Q: What does r2SCAN+D3(BJ) give for C8H14O6Te2 (P-1)?
A: The me* is 1.76 m_0.